Calculated properties

cubic OsAcRb2O6 (space group #225) by r2SCAN -> Weiss temperature θ_W 138 K
Li4OsTcO6 (space group C2) by r2SCAN -> Weiss temperature θ_W -57 K
Ti6SnBi (space group Pm-3) by r2SCAN -> Weiss temperature θ_W 230 K
monoclinic IrCoKSe3 (space group #11) by r2SCAN (remark: With all its spins parallel, the crystal lies 66 meV per spin above this order in r2SCAN, which is far more than in the model. So its spins don't follow the model, and none of these values can be relied on) -> Weiss temperature θ_W -97 K
trigonal Co2Sc3 (space group #164) by r2SCAN (remark: The state that began with all its spins parallel has lost its moments, and lies 17 meV per spin above this order in r2SCAN, which is far less than parallel spins do in the model. So its spins don't follow the model, and none of these values can be relied on) -> Weiss temperature θ_W 73 K
orthorhombic Ti2Mn2CaSr3O12 (space group #35) by r2SCAN -> Weiss temperature θ_W -236 K
tetragonal Fe8Sr8O23 by r2SCAN -> Weiss temperature θ_W 216 K
triclinic Fe4O5F3 (space group #2) by r2SCAN -> Weiss temperature θ_W -1040 K
hexagonal FeMoP2 (space group #194) by r2SCAN -> Weiss temperature θ_W 472 K
monoclinic IrNiZn2O6 (space group #14) by r2SCAN -> Weiss temperature θ_W -417 K
orthorhombic Mo2FeB2 (molybdenum iron boride) (space group #71) by r2SCAN -> Weiss temperature θ_W 112 K
orthorhombic VLa2N3 (space group #71) by r2SCAN -> Weiss temperature θ_W -79 K
MoCr3N (space group Pm-3m) by r2SCAN -> Weiss temperature θ_W 758 K
cubic AlV2Ti (space group #216) by r2SCAN -> Weiss temperature θ_W 235 K
monoclinic VCr2S4 (space group #8) by r2SCAN -> Weiss temperature θ_W -104 K
orthorhombic TiCuBaSe3 (space group #63) by r2SCAN -> Weiss temperature θ_W 21 K
cubic Ti3CuSr4O12 (space group #229) by r2SCAN -> Weiss temperature θ_W 144 K
hexagonal AgEuSb (space group #194) by r2SCAN+U -> Weiss temperature θ_W -8.5 K
Mn3Pt (space group P63/mmc) by r2SCAN -> Weiss temperature θ_W -1290 K
monoclinic Ti2O3 (titanium(III) oxide) (space group #9) by r2SCAN -> Weiss temperature θ_W 1.8 K, lowest magnon velocity 19 km/s
orthorhombic CrP (chromium phosphide) (space group #62) by r2SCAN -> Weiss temperature θ_W 414 K
cubic Co6La12Te (space group #204) by r2SCAN -> Weiss temperature θ_W 124 K
FeInO (space group P4/mmm) by r2SCAN (remark: With all its spins parallel, the crystal lies 21 meV per spin above this order in r2SCAN+rVV10, which is far more than in the model. So its spins don't follow the model, and none of these values can be relied on) -> Weiss temperature θ_W 247 K
Ti6MnGa2 (space group P-62m) by r2SCAN -> Weiss temperature θ_W -51 K